Computed values

| Formula | Space group | Functional | Result |
|---|---|---|---|
| Ag$_3$CuCl$_8$ | C2/m, No. 12 | r2SCAN+rVV10 | electron mass (along b) 1.8 m_e; electron mass (along c) 4.1 m_e |
| Cs2ZnPdCl6 | I4/mmm | r2SCAN+rVV10 | electron mass (in the ab plane) 2.4 m_e; electron mass (along c) 1.2 m_e |